Calculated properties

## the reaction 5 Ti(N(CH3)2)4(g) + 12 SiHCl3(g) → Ti5Si3(s) + 9 SiCl4(g) + 20 CH3NCH2(g) + 16 H2(g)
r²SCAN+rVV10//rev-vdW-DF2 results
remark: this method missed its lab check, putting depositions too far uphill
electronic contribution to the reaction energy: 29.75 eV
Δ<sub>r</sub>G at 200 °C, p<sub>i</sub> = 1 bar for every gas: 8.62 eV
Δ<sub>r</sub>G at 300 °C, p<sub>i</sub> = 1 bar for every gas: 4.97 eV
Δ<sub>r</sub>G at 400 °C, p<sub>i</sub> = 1 bar for every gas: 1.28 eV

## reaction TiCpCl3(g) + 11/6 (CH3)2NNH2(g) → TiN(s) + CpH(g) + 11/6 CH3NCH2(g) + 1/6 N2(g) + 3 HCl(g) + 1/2 NH3(g)
r²SCAN+rVV10//rev-vdW-DF2 results
remark: this method missed its lab check, putting depositions too far uphill
electronic contribution to the reaction energy: 1.97 eV
Δ<sub>r</sub>G at 200 °C, p<sub>i</sub> = 1 bar for every gas: -1.09 eV
Δ<sub>r</sub>G at 300 °C, p<sub>i</sub> = 1 bar for every gas: -1.61 eV
Δ<sub>r</sub>G at 400 °C, p<sub>i</sub> = 1 bar for every gas: -2.14 eV

## reaction MoO2Br2(g) + 5 SiH2I2(g) → MoSi2(s) + SiBr2(g) + 2 SiO(g) + 5/2 H2(g) + 5 HI(g) + 5 I(g)
RPBE//rev-vdW-DF2 results
remark: this method missed its lab check, putting depositions too far uphill
electronic contribution to the reaction energy: 13.36 eV
Δ<sub>r</sub>G at 200 °C, p<sub>i</sub> = 1 bar for every gas: 7.84 eV
Δ<sub>r</sub>G at 300 °C, p<sub>i</sub> = 1 bar for every gas: 6.77 eV
Δ<sub>r</sub>G at 400 °C, p<sub>i</sub> = 1 bar for every gas: 5.70 eV

## the reaction 2 MoF5(g) + 10/3 (CH3)2NNH2(g) → Mo2N(s) + 10/3 CH3NCH2(g) + 7/6 N2(g) + 10 HF(g)
r²SCAN+rVV10//rev-vdW-DF2 results
remark: this method missed its lab check, putting depositions too far uphill
electronic contribution to the reaction energy: 3.04 eV
Δ<sub>r</sub>G at 200 °C, p<sub>i</sub> = 1 bar for every gas: -3.65 eV
Δ<sub>r</sub>G at 300 °C, p<sub>i</sub> = 1 bar for every gas: -4.89 eV
Δ<sub>r</sub>G at 400 °C, p<sub>i</sub> = 1 bar for every gas: -6.15 eV

## the reaction ZrCpCl3(g) + 2 SiH3N(CH3)2(g) → ZrSi2(s) + CpH(g) + 2 CH3NCH2(g) + 2 H2(g) + 3 HCl(g)
RPBE//rev-vdW-DF2 results
remark: this method missed its lab check, putting depositions too far uphill
electronic contribution to the reaction energy: 5.76 eV
Δ<sub>r</sub>G at 200 °C, p<sub>i</sub> = 1 bar for every gas: 2.35 eV
Δ<sub>r</sub>G at 300 °C, p<sub>i</sub> = 1 bar for every gas: 1.73 eV
Δ<sub>r</sub>G at 400 °C, p<sub>i</sub> = 1 bar for every gas: 1.11 eV

## reaction Ru(C6H6)(chd)(g) + AlH(CH3)2(g) → RuAl(s) + 2 C6H6(g) + 1/2 H2(g) + 2 CH4(g), chd: 1,3-cyclohexadiene
RPBE//rev-vdW-DF2 results
remark: this method missed its lab check, putting depositions too far uphill
electronic contribution to the reaction energy: -4.42 eV
Δ<sub>r</sub>G at 200 °C, p<sub>i</sub> = 1 bar for every gas: -5.73 eV
Δ<sub>r</sub>G at 300 °C, p<sub>i</sub> = 1 bar for every gas: -6.00 eV
Δ<sub>r</sub>G at 400 °C, p<sub>i</sub> = 1 bar for every gas: -6.26 eV

## the reaction Pt(CH3)2(CO)2(g) + 3 O3(g) → Pt(s) + 5/2 CO2(g) + 3 O2(g) + 3/2 CH4(g)
optB88-vdW//rev-vdW-DF2 results
remark: this method missed its lab check, putting depositions too far uphill
electronic contribution to the reaction energy: -12.63 eV
Δ<sub>r</sub>G at 200 °C, p<sub>i</sub> = 1 bar for every gas: -14.20 eV
Δ<sub>r</sub>G at 300 °C, p<sub>i</sub> = 1 bar for every gas: -14.53 eV
Δ<sub>r</sub>G at 400 °C, p<sub>i</sub> = 1 bar for every gas: -14.85 eV

## the reaction Co(tmeda)Cl2(g) + CH3CH(CH3)OH(g) → Co(s) + tmeda(g) + CH3C(CH3)O(g) + 2 HCl(g), tmeda: tetramethylethylenediamine
optB88-vdW//rev-vdW-DF2 results
remark: this method missed its lab check, putting depositions too far uphill
electronic contribution to the reaction energy: 1.58 eV
Δ<sub>r</sub>G at 200 °C, p<sub>i</sub> = 1 bar for every gas: -0.15 eV
Δ<sub>r</sub>G at 300 °C, p<sub>i</sub> = 1 bar for every gas: -0.44 eV
Δ<sub>r</sub>G at 400 °C, p<sub>i</sub> = 1 bar for every gas: -0.73 eV

## reaction Ni(CH2CHCH2)Cp(g) + 5 AlH3(N(CH3)3)(g) → NiAl3(s) + AlH2Cp(g) + AlH2(CH2CHCH2)(g) + 5 N(CH3)3(g) + 11/2 H2(g)
rev-vdW-DF2 results
remark: this method missed its lab check, putting depositions too far uphill
electronic contribution to the reaction energy: -0.70 eV
Δ<sub>r</sub>G at 200 °C, p<sub>i</sub> = 1 bar for every gas: -4.99 eV
Δ<sub>r</sub>G at 300 °C, p<sub>i</sub> = 1 bar for every gas: -5.80 eV
Δ<sub>r</sub>G at 400 °C, p<sub>i</sub> = 1 bar for every gas: -6.63 eV

## reaction 21/5 CuAl(s) + [CuI]3(g) → 4/5 Cu9Al4(s) + AlI3(s)
rev-vdW-DF2 results
remark: this method missed its lab check, putting depositions too far uphill
electronic contribution to the reaction energy: -3.82 eV
Δ<sub>r</sub>G at 200 °C, p<sub>i</sub> = 1 bar for every gas: -2.83 eV
Δ<sub>r</sub>G at 300 °C, p<sub>i</sub> = 1 bar for every gas: -2.64 eV
Δ<sub>r</sub>G at 400 °C, p<sub>i</sub> = 1 bar for every gas: -2.46 eV

## Ni(CH<sub>2</sub>CHCH<sub>2</sub>)<sub>2</sub>(g) + 17 O<sub>3</sub>(g) → Ni(s) + 6 CO<sub>2</sub>(g) + 17 O<sub>2</sub>(g) + 5 H<sub>2</sub>O(g)
optB88-vdW//rev-vdW-DF2 results
remark: this method missed its lab check, putting depositions too far uphill
electronic contribution to the reaction energy: -59.76 eV
Δ<sub>r</sub>G at 200 °C, p<sub>i</sub> = 1 bar for every gas: -66.19 eV
Δ<sub>r</sub>G at 300 °C, p<sub>i</sub> = 1 bar for every gas: -67.61 eV
Δ<sub>r</sub>G at 400 °C, p<sub>i</sub> = 1 bar for every gas: -68.99 eV

## reaction 21/5 Ti5Si3(s) + SiH3CH3(g) → 17/5 Ti5Si4(s) + 3 TiH2(s) + TiC(s)
RPBE//rev-vdW-DF2 results
remark: not checked against measurements
electronic contribution to the reaction energy: -2.40 eV
Δ<sub>r</sub>G at 200 °C, p<sub>i</sub> = 1 bar for every gas: -1.27 eV
Δ<sub>r</sub>G at 300 °C, p<sub>i</sub> = 1 bar for every gas: -1.00 eV
Δ<sub>r</sub>G at 400 °C, p<sub>i</sub> = 1 bar for every gas: -0.74 eV

## reaction Ni(iPr-dad)2(g) + Al(CH3)3(g) + 3/2 H2(g) → NiAl(s) + 2 iPr-dad(g) + 3 CH4(g), iPr-dad: 1,4-diisopropyl-1,4-diazabutadiene
RPBE//rev-vdW-DF2 results
remark: this method missed its lab check, putting depositions too far uphill
electronic contribution to the reaction energy: -3.68 eV
Δ<sub>r</sub>G at 200 °C, p<sub>i</sub> = 1 bar for every gas: -4.57 eV
Δ<sub>r</sub>G at 300 °C, p<sub>i</sub> = 1 bar for every gas: -4.80 eV
Δ<sub>r</sub>G at 400 °C, p<sub>i</sub> = 1 bar for every gas: -5.01 eV

## reaction Ti(N(CH3)2)3Cp(g) + 1/2 Si2Cl6(g) → TiSi(s) + 4 C2H4(g) + 3 HCN(g) + 1/2 H2(g) + 3 HCl(g)
optB88-vdW//rev-vdW-DF2 results
remark: this method missed its lab check, putting depositions too far uphill
electronic contribution to the reaction energy: 10.37 eV
Δ<sub>r</sub>G at 200 °C, p<sub>i</sub> = 1 bar for every gas: 2.92 eV
Δ<sub>r</sub>G at 300 °C, p<sub>i</sub> = 1 bar for every gas: 1.56 eV
Δ<sub>r</sub>G at 400 °C, p<sub>i</sub> = 1 bar for every gas: 0.21 eV

## the reaction Ru(CH2CHCHCH2)(PhEt)(g) + 32/3 O3(g) → Ru(s) + 12 CO2(g) + 8 H2O(g), PhEt: ethylbenzene
rev-vdW-DF2 results
remark: this method missed its lab check, putting depositions too far uphill
electronic contribution to the reaction energy: -80.89 eV
Δ<sub>r</sub>G at 200 °C, p<sub>i</sub> = 1 bar for every gas: -85.99 eV
Δ<sub>r</sub>G at 300 °C, p<sub>i</sub> = 1 bar for every gas: -87.14 eV
Δ<sub>r</sub>G at 400 °C, p<sub>i</sub> = 1 bar for every gas: -88.28 eV

## reaction 5 Ni(CH2CHCH2)Cp(g) + 13 Al(C2H5)3(g) → Ni5Al3(s) + 5 Al(C2H5)2Cp(g) + 5 Al(CH2CHCH2)(C2H5)2(g) + 19 C2H4(g) + 19/2 H2(g)
rev-vdW-DF2 results
remark: this method missed its lab check, putting depositions too far uphill
electronic contribution to the reaction energy: 7.78 eV
Δ<sub>r</sub>G at 200 °C, p<sub>i</sub> = 1 bar for every gas: -6.95 eV
Δ<sub>r</sub>G at 300 °C, p<sub>i</sub> = 1 bar for every gas: -9.52 eV
Δ<sub>r</sub>G at 400 °C, p<sub>i</sub> = 1 bar for every gas: -12.06 eV